Computed values

optB88-vdW//r²SCAN+rVV10 run on amorphous Ta2O5 with 4.7 OH/nm², reaction C4H12NOSi* + H2 → C4H13NOSi + H* at a full inhibitor layer of bis(dimethylamino)dimethylsilane (bound by SiMe2(NMe2)2 + H* → SiC4H12N* + C2H7N; 3.1 per nm²), lateral cell area: 1.27 nm² (remark: r2SCAN+rVV10 missed its lab check on layers' densities and losses; one patch of a glass that a learned potential made; the slab has a lower form) finished: ΔE_rxn (separated reactants → adsorbed products) = 1.32 eV, reaction energy from the separated reactants to the separated products = 2.48 eV, desorption energy of the gaseous by-product = 1.16 eV